## BaSnO2 [P21/c, #14]
r²SCAN results
Ba 5p PDOS per atom integrated over occupied states: 5.9
mean energy of the filled barium 5p states measured from the valence band edge: -12.50 eV
Sn 5s PDOS per atom integrated over occupied states: 1.4
mean energy of the filled tin 5s states measured from the valence band edge: -4.90 eV
Sn 5p PDOS per atom integrated over occupied states: 1.4
mean energy of the filled tin 5p states measured from the valence band edge: -2.99 eV

## C13H13F2NO5 [P-1]
r2SCAN+rVV10 results
electric field gradient (EFG) Vzz at nitrogen nuclei: -2.42 ×10²¹ V/m²
EFG asymmetry parameter η at the N site: 0.21
absolute value of the nuclear quadrupole coupling constant of nitrogen: 1.20 MHz
highest N NQR frequency: 0.961 MHz

## La2Pt8As [Amm2, #38]
r²SCAN results
resistivity × MFP, worst axis: 29.7 ×10⁻¹⁶ Ω m²

## Mo2CoRh5 [Amm2, #38]
r²SCAN results
bulk modulus B0: 278 GPa

## Ra2MnPaO6 [I4/mmm, #139]
r2SCAN+U results
maximum local spin magnetic moment μ_spin within a sphere: 3.38 Bohr magnetons

## KBeP [C2/m]
r²SCAN results
mean K Bader volume: 22.1 Å^3
mean Be Bader volume: 2.7 Å^3
mean P Bader volume: 43.2 Å^3

## Ca6Mg5Zn [Cmmm]
r²SCAN results
C11: 58.7 GPa
C12: 2.4 GPa
C13: 21.4 GPa
C22: 58.1 GPa
C23: 21.9 GPa
C33: 38.9 GPa

## Y2IrO6 [P21/c]
GW (G₀W₀@r2SCAN) results
calculated smallest direct band-gap energy Eg,dir: 1.56 eV
quasiparticle residue at the top of the valence band: 0.69
quasiparticle weight at the conduction band minimum: 0.70